First-principles data

CH3CHI* on Rh(111) at an acac precoverage of 1.9 nm⁻² (1.57 nm² cell, acac: acetylacetonate) was studied in rev-vdW-DF2, where its nearest surface Rh distance from adsorbate C equals 2.02 Å, its nearest surface Rh distance from adsorbate I equals 2.60 Å, its adsorbate C–H bond length equals 1.10 Å, its internal C-C bond length of the adsorbate equals 1.51 Å and its adsorbate C–I bond length equals 2.29 Å.